Formula	Symmetry	Case	Method	Result
Nb₂RuB₂	P4/mnc	-	PBEsol	calculated band gap 0.00 eV
(101̄0)-oriented hexagonal strontium nickelate surface	-	no spin	r²SCAN+U	ionization energy 4.62 eV
(010)-oriented Hf₃Ni₂Si₃ surface	Cmcm	no spin	LDA	work function 3.73 eV
Hf2CoIn	Fm-3m	-	r²SCAN+rVV10	volume 18.6 Å³ per atom
LaTi₂N₂	Immm	-	r2SCAN	bulk modulus 135 GPa
HgZn₇Hf₈F₄₈	R3̄	-	PBE0	calculated band gap 7.50 eV
Zn₄MnS₅	P3m1	-	r²SCAN+rVV10	shear modulus 30 GPa; Young's modulus 79 GPa
TiTa₃Co₂	Fmm2	-	r2SCAN	density 13.00 g/cm³; energy above competing phases 59 meV/atom; cohesive energy 6.50 eV/atom; states at Fermi level 0.82 per eV per atom